{"formula": "MoNa₃O₄", "sg": "#121", "case": "on the lattice of Na3CrO4", "xc": "LDA", "density of states within about 0.2 eV of the Fermi energy [states/eV per atom]": 0.449, "spin polarization around the Fermi energy [%]": 54.09, "largest atomic spin magnetic moment [μB]": 0.547}
{"formula": "Ta5WCr4", "sg": "P4/mmm", "case": "at 3 GPa", "xc": "HSE06", "density of states within about 0.2 eV of the Fermi energy [states/eV per atom]": 0.766}